DFT results

* Y2Co(SO4)2(TeO3)2 [P-1]: r2SCAN+U Co spin moment magnitude (with SOC) 2.61 μB, net spin magnetisation including spin-orbit coupling 3.00 μB per formula unit